Computed values

Crystal, Case, Functional, Remark, Result
amorphous In-Zn-O with In:Zn = 1:2, "O atom (bonded to 3 Zn at 1.89 to 1.91 Å), quenched structure 2, no defects", LAK on r²SCAN geometries, such values missed their lab check; a learned potential made the glass, C_Q (e²qQ/h) of ¹⁷O 3.68 MHz
TiN(100) (clean surface), "reaction WF6 → WF6* (between the inhibitors) at a full inhibitor layer of acetylacetone (enol) (bound by Hacac → C5H7O2* + ½ H2; 3.4 per nm²), less one molecule per cell,, 1.78 nm² surface unit cell", r²SCAN+rVV10, not checked against measurements, energy of the adsorbed products relative to the separated reactants -2.73 eV
structurally rearranged OH-functionalized amorphous InGaZnO4 that has adsorbed 6.9 HCl molecules per square nanometer, surface unit cell of 1.16 nm², r²SCAN+rVV10, "a rebuilt layer, which a real surface needn't reach; one patch of a glass that a learned potential made", "mean Bader charge on the unmodified surface, lifted O bonded to 1 added H -1.24 e; mean Bader charge of lifted surface O bonded to 1 H from the added atoms, after modification -1.22 e"
amorphous In-Zn-O with In:Zn = 1:3, "O atom (bonded to 2 In and 2 Zn; 2.64 Å from the defect) at interstitial H (charge -1; as H on metal; nearest metals In at 2.0 Å, In at 2.1 Å, Zn at 2.4 Å, Zn at 2.6 Å and Zn at 2.7 Å)", LAK on r²SCAN geometries, "such values missed their lab check; a learned potential made the glass; usually not the lowest form at this charge; the sign means little, as η is near 1", C_Q (e²qQ/h) of ¹⁷O -1.95 MHz